First-principles data

orthorhombic Ca3Cu4 (space group Cmcm, #63)
functional: DFT-r2SCAN
interband ε2 (0.5 eV): 100
interband ε2 (0.75 eV): 55
interband ε2 (1 eV): 40
interband ε2 (1.25 eV): 27
interband ε2 (1.5 eV): 16
interband ε2 (2 eV): 9.0

rhombohedral AuC2Hf4N (space group R-3m, #166)
functional: DFT-r2SCAN
absorption of a small sphere in water (400 to 700 nm): 21 μm²/μm³
absorption of a small sphere in water (700 to 1350 nm): 6.2 μm²/μm³

tetragonal AsLaNiPdSb (space group P4/nmm, #129), Sb-121 Moessbauer spectrometry
functional: DFT-r2SCAN
isomer shift against InSb (Sb): 0.15 mm/s
quadrupole coupling (Sb): 8.98 mm/s
field gradient Vzz (Sb): -20.5 ×10²¹ V/m²
field gradient's asymmetry (Sb): 0.00

hexagonal Cu5Mg (space group P-62m, #189)
functional: DFT-r2SCAN
resistivity times mean free path along worst axis: 8.97 ×10⁻¹⁶ Ω m²

Mg3PdIn (space group C2/m)
functional: DFT-r2SCAN
absorption of a small sphere in water (400 to 700 nm): 13 μm²/μm³
absorption of a small sphere in water (700 to 1350 nm): 4.5 μm²/μm³

orthorhombic Rh2TiV (space group Amm2, #38)
functional: DFT-r2SCAN
states at the Fermi level per eV per atom of its element (Ti 3d): 0.58
states at the Fermi level per eV per atom of its element (V 3d): 0.74
states at the Fermi level per eV per atom of its element (Rh 4d): 0.22

monoclinic PSiZn (space group C2/m, #12)
functional: DFT-r2SCAN
volume: 19.1 Å³/atom

orthorhombic AuGa2Sc (space group Cmcm, #63)
functional: DFT-r2SCAN
absorption of a small sphere in water (400 to 700 nm): 11 μm²/μm³
absorption of a small sphere in water (700 to 1350 nm): 4.2 μm²/μm³

rhombohedral P2RaTh (space group R-3m, #166)
functional: DFT-HSE06
computed least direct gap: 1.00 eV
computed band gap with spin-orbit coupling: 0.75 eV
computed least direct gap with spin-orbit coupling: 0.79 eV

orthorhombic NiO9P2TiZn (space group Pnma, #62)
functional: r2SCAN+U
electrons per atom (filled shells, Zn 3d): 10
band centre from the valence band top (filled shells, Zn 3d): -5.09 eV
electrons per atom (filled shells, Ni 3d): 8.2
band centre from the valence band top (filled shells, Ni 3d): -2.14 eV
electrons per atom (filled shells, Ti 3d): 1.9
band centre from the valence band top (filled shells, Ti 3d): -3.56 eV

C36 Co2Ta
functional: DFT-r2SCAN
states at the Fermi level per eV per atom of its element (Ta 5d): 1.49
states at the Fermi level per eV per atom of its element (Co 3d): 0.96

cubic LaO12Pd7 (space group Im-3, #204)
functional: DFT-r2SCAN
magnetisation: 0.053 T
spin polarisation at Fermi level: 46 %